First-principles data

Calculations on tetragonal PdPt4Co (P4/mmm) with PBEsol yield a transverse speed of sound in a polycrystal of 2.190 km/s and an elastic Debye temperature of 302.5 K.

Calculations on Se_{S} (4-fold site) in rhombohedral Rh3S8 (R-3) (site fraction 1/24) with r²SCAN yield a density of states within about 0.4 eV of the Fermi level of 0.333 states/eV per atom.

Calculations on Zr substituting for Ti (next to 12 Mo and 2 Ti) in Ti3Mo13 (Amm2) (1 in 6) with r2SCAN+rVV10 yield a density of states within about 0.4 eV of the Fermi level of 0.596 states/eV per atom.

Calculations on tetragonal Ga2ZnPdSr (I-4m2) with PBEsol yield a volume of 19.7 Å³/atom.

With r²SCAN, we obtain for Ni_{Mn} in Heusler AlRh2Mn (site fraction 1/8) a substitution energy of 0.86 eV.

With PBEsol, we obtain for Mn_{Cu} in tetragonal GaCuTa4 (I422) (site fraction 1/4) a substitution energy of -0.01 eV.

With MACE-MPA-0 (machine-learned potential), we obtain for neutral V_{Li} in cubic OsLiBa2O6 (Fm-3m) (40-atom cell, chemical potentials of the pure elements) a formation energy of 3.42 eV.

Calculations on the monoclinic Pb4S3Se (010) surface (P21/m) (thickness t = 10.5 Å) with HISS+SOC yield an ionization potential of 5.12 eV.

With GLLB-SC, we obtain for a two-dimensional crystal of monoclinic Zr3S2Se4 (C2/m) (number of layers: 1) a hole mass (harmonic mean over directions) of 0.241 m_e.

Calculations on the monoclinic CdPb5S6 (010) surface (C2/m) (thickness t = 12.3 Å) with HISS yield an ionization potential of 5.21 eV.

Calculations on the tetragonal AlAu4Ti3 (100) surface (I4/mmm) (thickness t = 4.4 Å) with PBEsol yield a density of states within about 0.2 eV of the Fermi level of 0.918 states/eV per atom, a spin polarisation near the Fermi level of 22.19 % and a largest spin moment on one atom of 0.983 μB.

With PBEsol, we obtain for neutral Ga_{As} in monoclinic Ga4N2PAs (Pm) (periodic cell with 32 atoms) a density of states within about 0.4 eV of the Fermi level of 0.115 states/eV per atom.

Calculations on neutral In_{Sc} (site 3 of 6) in rhombohedral InSc6YN8 (R3m) (48-atom cell, chemical potentials of the pure elements) with MACE-MPA-0 (machine-learned potential) yield a formation energy of 4.45 eV.

Calculations on Mg_{Cu} in L12 Cu3Au (Pm-3m) (x_Mg = 4.17%) with HISS (remark: doubtful) yield a density of states within about 0.4 eV of the Fermi level of 0.229 states/eV per atom.

Calculations on neutral V_{H} (site 3 of 3) in monoclinic MnC6N6H8O2 (C2/m) (46-atom cell, chemical potentials of the pure elements) with r²SCAN (remark: doubtful: it includes the strain energy of another functional's geometry) yield a formation energy of 2.01 eV.

With DD-RSH-CAM, we obtain for triclinic CuB2SnO6 (P-1) (remark: doubtful) a theoretical widest gap near the Fermi level of 6.248 eV.

Calculations on the tetragonal PtCoZr4 (100) surface (I422) (thickness t = 9.7 Å) with HSE06 yield a work function of 2.78 eV.

With PBEsol, we obtain for S_{Te} (next to 3 Pb and 3 Sn) in triclinic Sn2Pb3MgTe6 (P-1) (site fraction 1/18) a substitution energy of -0.18 eV.

With r2SCAN-L, we obtain for Hf3Ni2Si4 (C2/m) a density of states within about 0.2 eV of the Fermi level of 0.337 states/eV per atom.

Calculations on Te_{Se} (site 2 of 4) in rhombohedral Cd5MgSe6 (R3) (site fraction 1/12) with r2SCAN0 yield a theoretical widest gap near the Fermi level of 2.701 eV and a theoretical gap between filled and empty levels of 2.701 eV.

With PBEsol, we obtain for neutral Y_{Rh} in monoclinic RhY2Si2 (C2/m) (periodic cell with 30 atoms) a density of states within about 0.4 eV of the Fermi level of 0.647 states/eV per atom.

Calculations on the orthorhombic In3Hf2Mg (100) surface (Cmmm) (thickness t = 8.3 Å) with BEEF-vdW yield a work function of 4.25 eV.

Calculations on S_{O} (site 2 of 2) in tetragonal LuGe2TaO8 (I-4) (site fraction 1/16) with HSE06 yield a lattice constant a of 4.927 Å, a lattice constant c of 10.76 Å, a mean distance from the doped site to its nearest neighbour of 2.198 Å and a change in volume per atom of 4.964 %.

Calculations on trigonal Cu4NiCo7 (P3m1) with r2SCAN+rVV10 yield a formation energy of 0.05 eV/atom.

Calculations on the monoclinic WTi4 (010) surface (P21/m) (thickness t = 9.1 Å) with HISS yield a work function of 4.57 eV.

Calculations on the monoclinic Zn3CdS4 (010) surface (Cm) (thickness t = 7.7 Å) with PBEsol yield an ionization potential of 6.15 eV.

With r²SCAN, we obtain for Ta4MoRuC2N4 (Cm) a formation energy of -0.56 eV/atom.

With PET-OMat-S (machine-learned potential), we obtain for tetragonal Zn2Rh3Mo (P4/mmm) a volume of 14.1 Å³/atom.

With r²SCAN, we obtain for monoclinic Mg3Hg2STe3Se (Pm) an energy of mixing from Hg2Mg3SSe4 and Hg2Mg3STe4 in the R3m structure of -2.882 meV/atom.

Calculations on the orthorhombic Mo5WNb6 (001) surface (Immm) (thickness t = 6.8 Å) with LDA (remark: doubtful: it includes the strain energy of another functional's geometry) yield a surface energy of 3.19 J/m2.

Calculations on the monoclinic Nb2Ta4C5 (110) surface (C2/m) (thickness t = 4.5 Å) with r²SCAN yield a work function of 3.60 eV.

Calculations on a neutral Hf vacancy (site 1 of 5) in Hf5ZrC3N3 (P3m1) (36-atom cell) with HSEsol yield a density of states within about 0.4 eV of the Fermi level of 0.162 states/eV per atom.